Computed values

Task: estimate the rev-vdW-DF2 result for the dissociation of Ta(NH2)I* into Ta(NH2)* and I* on N-terminated ε-TaN(10-11).
Answer: transition-state Ta–I bond length for the bond being broken 3.60 Å, ν_imag of the transition state (magnitude, slab frozen) 25 cm-1, net adsorbate charge at the transition state from Bader analysis 0.26 e and ΔE_ZPE‡ for the forward reaction -0.02 eV

Q: What does rev-vdW-DF2 give for TaI4(a) → TaI3(a) + I(a) on the Si-terminated (10-12) face of TaSi2?
A: The transition-state Ta–I bond length for the bond being broken is 3.49 Å, the ν_imag of the transition state (magnitude, slab frozen) is 14 cm-1, the net adsorbate charge at the transition state from Bader analysis is -0.59 e and the ΔE_ZPE‡ for the forward reaction is 0.00 eV.